a single Cu adatom at a B step (with a triangular microfacet), with W in every second site of its edge, of Cu(111) by RPBE (remark: the same calculation in r2SCAN+rVV10 missed its lab check on metal adatoms; the adatom is partly embedded, or the surface buckles under it; the added element's arrangement is assumed) -> adatom binding energy at the foot of the step, relative to the free atom (negative if bound) -3.136 eV
single Rh adatom at an Ta-substituted A-type step of Rh(111), with every second edge atom replaced by Ta by DFT-PBEsol (remark: the same calculation in r2SCAN+rVV10 missed its lab check on metal adatoms; the added element's arrangement is assumed) -> adatom binding energy at the foot of the step, relative to the free atom (negative if bound) -6.652 eV
Rh monomer at an A step (square microfacet) on Ir(111) by DFT-PBEsol (remark: the same calculation in r2SCAN+rVV10 missed its lab check on metal adatoms) -> adatom binding energy at the foot of the step, relative to the free atom (negative if bound) -6.755 eV